First-principles data

tetragonal ScCaCF (No. 88) was studied in DFT (r2SCAN), where its net magnetic moment μ equals 0.0 μB per atom.